Simulation summary

At the HSE06 on r2SCAN geometries level, a Ga atom (bonded to 4 O at 1.81 to 1.90 Å) in a-InGaZnO4 at a low density of 4.75 g/cm³ (quenched, defect-free, sample ID 5) (remark: such values missed their lab check; a learned potential made the glass) shows a ⁷¹Ga NMR quadrupolar coupling parameter C_Q of 19.4 MHz.